DFT results

OsTe2 (Pnnm), temperature: 300, grain: 50 / Boltzmann equation in PET-MAD (on a structure that the potential relaxed and DFT didn't) / MLIP-BTE mean free path Λ$_{50}$ at 50% thermal conductivity accumulation at room temperature 73.0 nm / average lattice thermal conductivity at room temperature for a grain size of 50 nm (BTE, machine-learning potential) 9.5 W m⁻¹ K⁻¹
KNaAuP (No. 11), temperature: 300 / Boltzmann equation in PET-MAD (on a structure that the potential relaxed and DFT didn't) / MLIP-BTE mean free path Λ$_{50}$ at 50% thermal conductivity accumulation at room temperature 3.9 nm
SrTa$_2$S$_4$ (No. 25), temperature: 300 / Boltzmann equation in PET-MAD (on a structure that the potential relaxed and DFT didn't) / MLIP-BTE mean free path Λ$_{50}$ at 50% thermal conductivity accumulation at room temperature 71.5 nm
BaGaBO4 (P-6), temperature: 300 / Boltzmann equation in PET-OMat (on a structure that the potential relaxed and DFT didn't) / MLIP-BTE mean free path Λ$_{50}$ at 50% thermal conductivity accumulation at room temperature 18.1 nm
SrBi$_2$Te$_4$ (No. 166), temperature: 300 / Boltzmann equation in PET-MAD (on a structure that the potential relaxed and DFT didn't) / MLIP-BTE mean free path Λ$_{50}$ at 50% thermal conductivity accumulation at room temperature 31.9 nm
SrZn$_2$F$_6$ (No. 162), temperature: 300 / Boltzmann equation in PET-MAD (on a structure that the potential relaxed and DFT didn't) / MLIP-BTE mean free path Λ$_{50}$ at 50% thermal conductivity accumulation at room temperature 11.2 nm
NaRhO$_2$ (No. 194), temperature: 300 / Boltzmann equation in PET-MAD (on a structure that the potential relaxed and DFT didn't) / MLIP-BTE mean free path Λ$_{50}$ at 50% thermal conductivity accumulation at room temperature 53.9 nm
La2GeI2 (P-3m1), temperature: 300 / Boltzmann equation in PET-MAD (on a structure that the potential relaxed and DFT didn't) / MLIP-BTE mean free path Λ$_{50}$ at 50% thermal conductivity accumulation at room temperature 42.8 nm
tricalcium dibismuthide (No. 164), temperature: 300 / Boltzmann equation in PET-MAD (on a structure that the potential relaxed and DFT didn't) / MLIP-BTE mean free path Λ$_{50}$ at 50% thermal conductivity accumulation at room temperature 38.8 nm
BaZrTeO$_6$ (No. 149), temperature: 300 / Boltzmann equation in PET-OMAD (on a structure that the potential relaxed and DFT didn't) / MLIP-BTE mean free path Λ$_{50}$ at 50% thermal conductivity accumulation at room temperature 15.0 nm
KNaO (No. 129), temperature: 300 / Boltzmann equation in PET-MAD (on a structure that the potential relaxed and DFT didn't) / MLIP-BTE mean free path Λ$_{50}$ at 50% thermal conductivity accumulation at room temperature 1.6 nm
O3-sodium cobalt oxide, temperature: 300 / Boltzmann equation in PET-MAD (on a structure that the potential relaxed and DFT didn't) / MLIP-BTE mean free path Λ$_{50}$ at 50% thermal conductivity accumulation at room temperature 51.5 nm
NaCuCo$_2$O$_4$ (No. 164), temperature: 300 / Boltzmann equation in PET-MAD (on a structure that the potential relaxed and DFT didn't) / MLIP-BTE mean free path Λ$_{50}$ at 50% thermal conductivity accumulation at room temperature 65.0 nm
LiBaYO$_3$ (No. 63), temperature: 300 / Boltzmann equation in PET-OMAD, on a structure that the potential relaxed and DFT didn't / MLIP-BTE mean free path Λ$_{50}$ at 50% thermal conductivity accumulation at room temperature 7.3 nm